At the r²SCAN+rVV10 level, MnTh2Se5 in C2/c shows a splitting between the top valence band and the next same-spin band of 0.34 eV. At the HSE06 level, Ba2(ClO2)4·7H2O in C2/c, monoclinic shows a calculated minimum direct band gap of 4.46 eV and a bandgap calculated with spin–orbit coupling (SOC) of 4.46 eV. At the r2SCAN level, Y6SnS5 in C2/m, monoclinic shows a C_abs/V of a small sphere in water (400–700 nm) of 24 μm²/μm³ and a C_abs/V of a small sphere in water (700–1350 nm) of 18 μm²/μm³. According to r2SCAN, Fr2RbYbF6 in Fm-3m, cubic has a mean Bader basin volume V_Bader of Fr of 41.6 Å3, a mean Bader basin volume V_Bader of Rb of 24.0 Å3, a mean Bader basin volume V_Bader of Yb of 11.9 Å3 and a mean Bader basin volume V_Bader of F of 17.6 Å3. At the r2SCAN level, LaNiGa in P21/c shows an average interband dielectric loss factor ε″ over the 800–2500 nm band of 34. According to r2SCAN, YAl4Sn in F-43m, cubic has a Drude plasma frequency of 5.83 eV, a root mean square (RMS) electron velocity on the Fermi surface of 6.93 ×10⁵ m/s and a ρλ of 10.8 ×10⁻¹⁶ Ω m². At the r²SCAN+U level, Na3UF7 in Cm, monoclinic shows a minimum U–F interatomic distance of 2.21 Å and a minimum Na–F interatomic distance of 2.24 Å. According to r2SCAN, Y2PdAl6Si4 in R-3m has an ε_2^inter(3 eV) of 17 and an ε_2^inter(5 eV) of 11.